Simulation summary

r2SCAN+rVV10 predicts that the Au(001)/P4mm-KNbO₃(001)/Au(001) junction in short circuit (16 cation planes thick, ending in NbO2 below and KO above, fcc Au strained to fit the film, abrupt single-domain model, polarized toward the top interface, reached by spontaneous reversal from the opposite polarity, at the interface that the polarization points away from) (remark: not checked against measurements) has an areal density of contacts between niobium in the film and gold in the electrode of 6.3 per nm², a shortest distance from a film niobium atom to an electrode gold atom of 3.01 Å and a ⟨d⟩ of Nb(film)–Au(electrode) contacts of 3.01 Å.